At the DFT (LDA) level, S on the As site (SAs) in Al3AgAs2Se2 [P-4m2] (1/8 substitution) shows a theoretical largest energy gap near the Fermi level of 0.711 eV and a theoretical HOMO-LUMO gap of 0.000 eV.
At the PET-MAD-S 1.6 (machine-learned potential) level, Bi on the Sb site (BiSb) in Y2Sb [I4/mmm] (1/10 substitution) shows a substitutional energy of 0.64 eV.
At the r2SCAN+SOC level, Ga substituting for B in Nb3B2 [P4/mbm] (1 in 12) shows a DOS within ~0.4 eV of E_F of 0.314 states/eV per atom.
According to WC, a neutral Cu vacancy (next to 6 Al and 4 Cu) in CoCu5Al4 [C2/m] (30-atom cell, from the pure elements) (remark: doubtful: it includes the strain energy of another functional's geometry) has an E_form of 1.14 eV.
At the DFT-PBEsol level, Ta2ZrSi2 [P4/mbm] shows a c33 of 309.3 GPa, a c44 of 134.2 GPa, a ν_H of 0.238, an aggregate compressional wave velocity V_P of 5.869 km/s, a polycrystalline transverse sound velocity of 3.443 km/s and a θ_D from the mean sound velocity of 448.8 K.
According to DFT-r2SCAN, neutral interstitial He (He_{i}) in UCaLiF8 [I-4] (33 atoms per supercell) has a net spin magnetic moment per cell of 3 μB and a largest single-site spin moment (m_max) of 1.013 μB.
According to r2SCAN+D3(BJ)-ATM, Ti on the Sc site (TiSc) in rhombohedral CuScO2 (1/13 substitution) (remark: doubtful: the run may have ended in a false, metastable or unconverged electronic or spin state) has a largest single-site spin moment (m_max) of 0.697 μB.
At the rVV10 level, AlInTe2S [Cm] (remark: doubtful: the gap is so narrow that the bands may be inverted) shows an electron effective mass of 0.13 m_0.
At the DFT-r2SCAN level, TiTaCoRuAl4 [Pmm2] shows a density of 6.834 g cm⁻³, an average nearest-neighbour interatomic distance of 2.618 Å, a mean Co–neighbor distance (12 nearest neighbors) of 2.647 Å and a mean Ru–neighbor distance (12 nearest neighbors) of 2.647 Å.
According to DFT-r2SCAN, SrBiO3 [R-3] has a theoretical bandgap of 0.80 eV.
At the HISS+SOC level, the (111) surface plane of RuSr2H6 [Fm-3m] (film 13.0 angstroms in thickness) shows a theoretical bandgap of 3.78 eV.
At the HISS level, the (010) surface plane of ordered Mg0.2Cd0.8Se0.4Te0.6 [Cm] (film 8.9 angstroms in thickness) shows a theoretical smallest direct gap of 2.709 eV.
According to DFT-r2SCAN, the neutral Te vacancy (VTe) (site 2 of 2) in ordered ZnS0.4Se0.2Te0.4 [Cm] (30 atoms per supercell, pure elements as reference) has an E_form of 3.02 eV.
At the DFT-HSE06 level, Ir on the Co site (IrCo) (site 3 of 3) in PdCo [P3m1] (x_Ir = 16.7%) (remark: doubtful: the run may have ended in a false, metastable or unconverged electronic or spin state) shows a DOS within ~0.4 eV of E_F of 0.484 states/eV per atom, a spin polarization near the Fermi level of -49.06 %, a net spin magnetic moment per cell of 13.22 μB and a largest single-site spin moment (m_max) of 2.353 μB.
At the DFT-HSE06 level, K on the Sr site (KSr) in LaCa3Sr2Te6 [C2/m] (1/6 substitution) shows a DOS within ~0.4 eV of E_F of 0.174 states/eV per atom.
At the DFT-HSE06 level, the (100) surface plane of SnPtTe [Pca21] (film 13.0 angstroms in thickness) (remark: doubtful: it includes the strain energy of another functional's geometry) shows a surface energy per unit area of 0.87 J m-2.